Computed values

When Ba2Hg3Tl3 (R3m) is calculated with DFT (r2SCAN), the magnetization M is 0.00 μB per atom.
When Rb2Ba(CO3)2 (R-3m) is calculated with DFT (r2SCAN), the magnetization M is 0.00 μB per atom.
We ran DFT (PBEsol) on double perovskite La2ZnTiO6 and found that its magnetization M is 0.00 μB per atom.
When HfTi4N4 (C2/m) is calculated with DFT (r2SCAN), the magnetization M is 0.00 μB per atom.
When Na6Ag7 (R-3m) is calculated with optB88-vdW, the magnetization M is 0.00 μB per atom.
We ran DFT (r2SCAN) on SrPd2Ge2 (I4/mmm) and found that its magnetization M is 0.00 μB per atom.
We ran DFT (r2SCAN) on Ta2Al4C5 (R-3m) and found that its magnetization M is 0.00 μB per atom.
We ran DFT (r2SCAN) on LiCa3Sb (Cmcm) and found that its magnetization M is 0.00 μB per atom.